Calculations on BaHfV2O7 (Imma) with hybrid DFT (HSE06) yield a largest local spin magnetic moment μ_spin of 1.217 μB.
Calculations on Sn2CoRu (P2_1, monoclinic) with DFT (PBE) yield a largest local spin magnetic moment μ_spin of 0.950 μB.